DFT results

Formula  Space group  Theory  Remark  Result
orthorhombic Rb2O2H2SeCl4  Cmc2_1  HSE  -  high-frequency dielectric constant ε∞ 2.95; n 1.72; birefringence Δn 0.221; optical reflectivity at photon energies below Eg 0.070; clamped-ion polarisability 22.6 Å³ per formula unit
GaSbO4  P21/c  r²SCAN  without LO-TO splitting  highest Γ-point phonon frequency 804 cm-1